DFT results

Task: estimate the PBEsol result for GeSiVZr in #6.
Answer: ⟨d⟩ from the V site to its 7 NNs 2.631 angstrom